Computed values

We ran r²SCAN+rVV10 on Ag2 Cd1 Ge1 S2 Se2 (C2, No. 5) and found that its volume is 24.1 Å3/atom.

When In12 O28 Ru1 V3 (Imm2, No. 44) is calculated with r2SCAN, the D_calc is 6.52 g/cm³, the decomposition energy (negative if stable) is 60 meV per atom and the cohesive energy is 4.82 eV per atom.

We ran r²SCAN+rVV10 on Bi8 Cu3 Nd4 (P4̄m2, No. 115) and found that its volume is 26.8 Å3/atom.

When NaFeSnO4 (Pmc21) is calculated with r²SCAN+U, the calculated smallest valence-to-conduction band separation at the same k-point is 2.02 eV.